Relaxed structures from a DFT study of Si on C's site next to vanadium (V, which isn't a vacancy) on Si's site in SiC (P63mc); 4H polytype, on the C site with 4 Si at 1.88 to 1.90 Å

They can include metastable forms, forms that only their symmetry keeps from distorting, and reference structures, such as a clean host or a free molecule. Many lattices were held, and may come from another functional. Learned potentials proposed many of the starting structures, and made any amorphous part.

A supercell with the defect (79 C, 80 Si and 1 V atoms, charge +3), relaxed in r2SCAN:
160
Lattice="-6.1558 10.6622 0 7.6948 -2.6655 -10.0772 -12.3116 -5.3311 0" pbc="T T T"
Si -4.607 -7.977 -10.069
Si -6.155 -5.324 -10.075
Si -0.021 -5.318 -10.067
Si -7.687 -2.667 -10.074
Si -1.542 -2.667 -10.075
Si 1.528 -2.639 -10.065
Si 4.614 -2.633 -10.069
Si -9.212 -0.004 -10.068
Si -6.162 -0.007 -10.074
Si -3.076 -0.026 -10.067
Si 0.018 -0.023 -10.065
Si 3.085 0.007 -10.076
Si -4.698 2.617 -10.064
Si 1.57 2.644 -10.063
Si -7.703 2.659 -10.073
Si -1.455 2.534 -9.974
Si 0.086 5.38 -10.017
Si -3.148 5.466 -9.977
C -6.157 -5.332 -8.188
C -3.077 -5.33 -8.189
C -7.692 -2.663 -8.189
C -4.617 -2.666 -8.189
C -1.539 -2.665 -8.188
C 1.538 -2.661 -8.183
C 4.618 -2.672 -8.195
C -9.228 0.002 -8.187
C -6.15 0.003 -8.191
C -3.078 -0.002 -8.185
C 0.002 -0.001 -8.183
C 3.073 0.002 -8.195
C -10.768 2.669 -8.187
C -7.689 2.669 -8.191
C -4.589 2.681 -8.213
C 1.539 2.669 -8.188
C -6.158 5.332 -8.185
C 0.008 5.335 -8.171
C -1.528 2.657 -8.146
C -3.08 5.344 -8.149
Si -4.615 -6.217 -7.564
Si -6.156 -3.552 -7.566
Si -3.079 -3.554 -7.57
Si -0.003 -3.549 -7.557
Si -7.692 -0.889 -7.555
Si -4.619 -0.894 -7.56
Si -1.537 -0.892 -7.557
Si 1.539 -0.886 -7.551
Si 4.608 -0.888 -7.575
Si -9.231 1.777 -7.555
Si -6.162 1.773 -7.562
Si 3.085 1.777 -7.557
Si -7.7 4.444 -7.559
Si -3.075 1.765 -7.549
Si 0.022 1.763 -7.531
Si -1.532 4.447 -7.543
Si 1.556 4.441 -7.543
Si -4.625 4.451 -7.55
Si -3.082 7.131 -7.535
Si 0.006 7.123 -7.546
C -7.723 -6.236 -5.692
C -9.236 -3.555 -5.664
C -6.158 -3.556 -5.663
C -3.077 -3.552 -5.667
C -10.771 -0.889 -5.659
C -7.694 -0.888 -5.663
C -4.619 -0.889 -5.659
C -1.543 -0.888 -5.658
C 1.529 -0.89 -5.661
C -12.314 1.779 -5.66
C -9.233 1.777 -5.663
C -6.151 1.78 -5.67
C -3.08 1.785 -5.668
C 0.003 1.775 -5.651
C -10.775 4.443 -5.662
C -7.697 4.443 -5.659
C -4.612 4.436 -5.669
C -1.537 4.445 -5.662
C -6.158 7.107 -5.658
C -3.086 7.108 -5.654
Si -6.194 -5.353 -5.116
Si -4.613 -2.669 -5.071
Si -1.54 -2.665 -5.064
Si -3.08 0.014 -5.068
Si -9.234 5.34 -5.069
Si -6.145 5.323 -5.068
Si -10.77 -2.664 -5.033
Si -7.701 -2.663 -5.046
Si -12.307 0.001 -5.036
Si -9.232 0 -5.038
Si -6.16 0 -5.043
Si 0 0 -5.035
Si 3.065 -0.002 -5.049
Si -10.771 2.661 -5.044
Si -7.697 2.663 -5.044
Si -4.617 2.665 -5.04
Si -1.534 2.669 -5.037
Si -3.075 5.33 -5.038
Si -4.619 8 -5.036
Si -1.546 7.989 -5.043
C -9.26 -5.338 -3.156
C -7.699 -2.669 -3.152
C -12.31 0 -3.151
C -6.156 -0.004 -3.152
C -3.081 0.052 -3.174
C -13.869 2.647 -3.154
C -10.776 2.664 -3.151
C -7.697 2.667 -3.153
C -4.616 2.664 -3.154
C -1.538 2.672 -3.152
C -12.437 5.258 -3.227
C -6.11 5.302 -3.175
C -3.074 5.322 -3.153
C -10.774 -2.666 -3.148
C -4.607 -2.681 -3.128
C -9.234 -0.001 -3.149
C -0.01 -0.003 -3.146
C -9.24 5.347 -3.125
C -7.7 7.993 -3.133
C -4.624 7.991 -3.147
Si -10.961 6.111 -2.754
Si -3.059 -1.673 -2.622
Si -7.592 6.181 -2.62
Si -10.783 -4.439 -2.521
Si -7.748 -4.441 -2.541
Si -12.309 -1.774 -2.519
Si -9.242 -1.775 -2.519
Si -6.181 -1.772 -2.509
Si -13.85 0.875 -2.522
Si -10.773 0.879 -2.519
Si -7.7 0.884 -2.519
Si -4.633 0.902 -2.521
Si -1.526 0.91 -2.517
Si -15.395 3.55 -2.521
Si -12.336 3.505 -2.539
Si -9.239 3.528 -2.508
Si -6.15 3.532 -2.522
Si -3.075 3.552 -2.518
Si -4.589 6.219 -2.518
Si -6.138 8.896 -2.509
V -9.47 6.969 -1.381
C -10.763 -4.437 -0.626
C -12.313 -1.78 -0.625
C -9.238 -1.776 -0.624
C -6.19 -1.749 -0.619
C -13.845 0.892 -0.627
C -10.775 0.882 -0.624
C -7.697 0.887 -0.625
C -4.618 0.888 -0.629
C -1.538 0.887 -0.625
C -9.225 3.508 -0.619
C -15.38 3.556 -0.626
C -12.289 3.56 -0.643
C -6.158 3.552 -0.63
C -3.075 3.556 -0.625
C -13.833 6.232 -0.644
C -7.682 6.226 -0.631
C -4.616 6.22 -0.625
C -9.222 8.888 -0.632
C -6.128 8.9 -0.622
Si -10.776 -2.661 0
Si -12.312 -0.006 -0.001
